compound & symmetry & system & observed & functional & remark & result \\
\hline
Sn2GaMn6Si3 & Cmmm & - & - & DFT (PBEsol) & - & lowest optical phonon at the zone centre (negative if imaginary) -54.36 cm⁻¹ \\
AlZr2Sc & P4/mmm & - & - & HSE12s & - & computed band gap 0.0 eV \\
ordered Hg0.5Cd0.5S0.5Te0.5 & R3m & - & - & DFT (PBEsol) & - & density 6.642 g/cm³; mean distance to the nearest neighbour 2.598 Å; lattice constant a 4.368 Å; lattice constant c 21.45 Å; mean distance from the Hg site to its 4 nearest neighbours 2.669 Å \\
Ba2Bi2O5 & Ima2 & - & - & HSE06 hybrid DFT & - & computed smallest direct gap 2.836 eV \\
PdNb & Pmma & cell parameters taken from VPd & - & r2SCAN meta-GGA & - & lowest optical phonon at the zone centre (negative if imaginary) 101.4 cm⁻¹ \\
Sr4As2BrI & R-3m & - & - & r2SCAN meta-GGA & - & static permittivity 11 \\
AlAg4 & C2/m & cell parameters taken from Ag4In & - & r2SCAN meta-GGA & - & mean distance to the nearest neighbour 2.893 Å; mean distance from the Al site to its 12 nearest neighbours 2.940 Å \\
NiWTi2 & Fm-3m & - & - & MACE-MPA-0 (machine-learned potential) & without LO-TO splitting & top optical phonon 195 cm-1 \\
HgMn3S2Te2 & P3m1 & - & - & r2SCAN meta-GGA & not the ground state & net moment 1.9 μB/atom \\
LuAlO3 (LuAP) & P21/m & - & - & r2SCAN meta-GGA & - & computed smallest direct gap 4.756 eV \\
Ag2PdLiZr8 & I4/mmm & +3% shear, axes [100] and [001] & - & r2SCAN meta-GGA & without LO-TO splitting & top optical phonon 414 cm-1 \\
PtLi2K2O4 & C2/m & - & - & HSE06 hybrid DFT & - & shortest distance from O to its first shell of neighbours 1.832 Å; longest distance from O to its first shell of neighbours 2.066 Å \\
AuGeAs2 & C2/m & at 20 GPa & - & AM05 & - & density of states within about 0.2 eV of the Fermi level 0.381 states/eV per atom \\
ordered Hf0.5Zr0.5PtS4 & C2/m & - & - & HSE06+D3(BJ) & doubtful & mean electron mass 0.52 m_e \\
LuSbI6 & C2 & (001) plane strained biaxially by +2% & - & rVV10 & - & computed smallest direct gap 2.391 eV \\
AlGa3BP5 & R3m & ε = -2.25% along [11-20], all other strain components zero & - & HSE06 hybrid DFT & - & mean distance to the nearest neighbour 2.224 Å; shortest distance from Ga to its first shell of neighbours 2.299 Å; longest distance from Ga to its first shell of neighbours 2.349 Å \\
wurtzite aluminum phosphide & P63mc & (0001) plane strained biaxially by +1.6% & unstrained AlP (zincblende, F-43m): smallest direct gap 3.62 eV (298 K) & GLLB-SC & - & computed smallest direct gap 3.612 eV \\
SnHgAgCuS4 & I-4 & (001) plane strained biaxially by +1.5% & - & revTPSS & - & computed band gap 0.0 eV \\
TlSnCl3 (thallium tin trichloride) & R-3 & - & - & r2SCAN0 & - & computed smallest direct gap 5.087 eV \\
Ti3NbMoAl & I4/mmm & - & - & HISS & - & computed band gap 0.0 eV \\
YCuOSe & P4/nmm & - & - & MACE-MPA-0 (machine-learned potential) & - & volume 17 Å³/atom \\
AlAuS2 & P42/m & - & - & DFT (PBEsol) & - & energy of formation -0.6 eV/atom \\
Bi2EuO4I & P4/mmm & - & - & HSE06 hybrid DFT & - & net moment 0.8 μB/atom \\
Sn3NbS8 & P-3m1 & - & - & mBEEF & - & density of states within about 0.4 eV of the Fermi level 0.289 states/eV per atom \\
HgPb2S2Se & P-3m1 & - & - & optB88-vdW & - & energy of formation -0.4 eV/atom \\
MoN (molybdenum mononitride) & P63/mmc & uniaxially strained by +1% along [0001] & - & r2SCAN meta-GGA & - & lowest optical phonon at the zone centre (negative if imaginary) 110.4 cm⁻¹ \\
SrBiPO6 & P312 & on the lattice of BaBiPO6 & - & DD-RSH-CAM & - & computed band gap 4.3 eV \\
ordered AlAs0.5Sb0.5 & R3m & - & - & DFT-LDA & - & energy of formation -0.3 eV/atom \\
ordered Ga0.5Al0.5P0.75Sb0.25 & R3m & - & - & GW (G0W0 from HSE06) & - & computed band gap 1.3 eV \\
Be2F3I & Cm & - & - & HSE06+D3 & - & volume 20 Å³/atom \\
NiCoB & Fmmm & - & - & HSE06 hybrid DFT & - & volume 9 Å³/atom \\
WAlO4 & P21/c & - & - & SCAN & - & density of states within about 0.4 eV of the Fermi level 0.458 states/eV per atom \\